First-principles data

Calculations on the elementary step SiF* → F* + Si* on the (110) surface of CoSi2 terminated by both Co and Si with rev-vdW-DF2 (remark: this method missed its lab check) yield an activation barrier from the adsorbed reactant of 1.44 eV.